DFT results

Al<sub>2</sub>La<sub>2</sub>I(10-10) surface [P6<sub>3</sub>/mmc], terminated by half a layer of La, with Al<sub>2</sub>I beneath
functional: r2SCAN+rVV10
specific surface energy: 1.22 J m-2

fcc Fe(111) surface [Fm-3m], Fe-terminated, with Fe beneath
functional: DFT-r2SCAN
WF: 4.80 eV
experiment: Fe (γ, Fm-3m): work function 4.68 eV (photoelectric)